Simulation summary

NbWSe$_2$Te$_2$ [P$\bar{6}$m2] was studied in PBE+D3(BJ) (remark: doubtful), where its density of states within about 0.4 eV of the Fermi level equals 0.512 states/eV per atom.

Within LDA, a neutral Au monovacancy (VAu) in CuAuSn [I4/mmm] (calculated in a cell of 30 atoms) is found to have a density of states within about 0.4 eV of the Fermi level of 0.317 states/eV per atom.

A neutral Se monovacancy (VSe) in MoNbS$_2$Se$_2$ [P$\bar{6}$m2] (calculated in a cell of 24 atoms) was studied in GFN1-xTB (tight binding), where its density of states within about 0.4 eV of the Fermi level equals 0.468 states/eV per atom.

A neutral Co self-interstitial (Co$_\text{i}$) in IrCoNiSi$_6$ [Imm2] (calculated in a cell of 36 atoms) was studied in r2SCAN, where its density of states within about 0.4 eV of the Fermi level equals 0.226 states/eV per atom.

Within PBE, tantalum digermanide [P6$_2$22] is found to have a density of states within about 0.4 eV of the Fermi level of 0.320 states/eV per atom.

Within LDA, Te$_3$Se$_5$ [Pm$\bar{3}$m] is found to have a density of states within about 0.4 eV of the Fermi level of 0.546 states/eV per atom.

Mg$_3$Ni$_{18}$Pt$_2$B$_6$ [Cm] (dopants on mutually distant sites) was studied in PBEsol (remark: doubtful), where its density of states within about 0.4 eV of the Fermi level equals 0.723 states/eV per atom.

A neutral Hf vacancy (site 2 of 2) in HfZrN2 [P-3m1] (36-atom cell) was studied in PBE, where its density of states within about 0.4 eV of the Fermi level equals 0.272 states/eV per atom.

Within PBE, Mg substituting for Ti (site 2 of 2) in HfTi3Si8 [C222] (1 in 6) is found to have a density of states within about 0.4 eV of the Fermi level of 0.345 states/eV per atom.

InGaSe3 [R32] was studied in PBEsol (remark: doubtful: the average over energy may be far from the value at the Fermi level itself, and can even change the other way), where its density of states within about 0.4 eV of the Fermi level equals 0.260 states/eV per atom.

Within r2SCAN, SnC2Si5 [Cm] is found to have a density of states within about 0.4 eV of the Fermi level of 0.230 states/eV per atom and a highest zone-centre vibration of the computed cell of 830.4 cm⁻¹.

Within PBE, a Pb atom occupying a Ti lattice site (PbTi) (next to 2 C and 4 N) in Ti$_2$CN [Pmmn] (with 6.25% lead) is found to have a density of states within about 0.4 eV of the Fermi level of 0.318 states/eV per atom.